Computed values

With r²SCAN+rVV10, we obtain for a single Cu adatom on Cu(100) with Sb in a quarter of its top layer (remark: the adatom is metastable, as it's lower once it enters or rearranges the surface; the added element's arrangement is assumed) an energy change on exchange with a surface atom of -0.892 eV. With r²SCAN+rVV10, we obtain for a single Mo adatom on W(110) with In in a quarter of its top layer (remark: the added element's arrangement is assumed) an energy change on exchange with a surface atom of -1.211 eV. Calculations on a single Ru adatom on Mo(110) with Ge in a quarter of its top layer with r²SCAN+rVV10 (remark: the added element's arrangement is assumed) yield an energy change on exchange with a surface atom of -0.925 eV.